Calculated properties

At the PBEsol level, the (010) facet of triclinic O3RuV (space group P-1) (4.2 Å film) shows a net magnetization of 0.00 μ_B/atom.